- tetragonal Zr2Al [No. 140]: AM05 electronic DOS in a window of about ±0.2 eV centered on the Fermi energy 1.121 states/eV per atom
- SrAgSeCl [P4/nmm]: DFT-PBEsol single-crystal elastic constant C13 33.39 GPa, single-crystal elastic constant C33 59.44 GPa, single-crystal elastic constant C44 21.32 GPa
- monoclinic Bi7AsS12 [No. 6]: rVV10 heat of formation -0.46 eV atom⁻¹
- tetragonal Ta3Pd2 [No. 139], lattice parameters set to V3Pd2 values: HSE12s electronic DOS in a window of about ±0.2 eV centered on the Fermi energy 0.477 states/eV per atom
- SrCu3Ag2 [P6/mmm]: LDA (VWN) (remark: doubtful) electronic DOS in a window of about ±0.2 eV centered on the Fermi energy 0.444 states/eV per atom
- tetragonal CdHgZn2Te4 [No. 111]: DFT-r2SCAN cell volume per atom 31.8 Å^3/atom
- cubic Ba2ScFeO6 [No. 225]: LC-ωPBE (remark: not the ground state) lowest Γ-point phonon frequency excluding acoustic modes (imaginary reported as negative) 105.6 1/cm
- hexagonal NiCu [No. 187], lattice parameters set to PdCu values: AM05 electronic DOS in a window of about ±0.2 eV centered on the Fermi energy 1.292 states/eV per atom, mean Fermi speed 2.361 10⁵ m/s, spin polarisation near the Fermi level -50.36 %, maximum site-projected spin moment 0.290 μB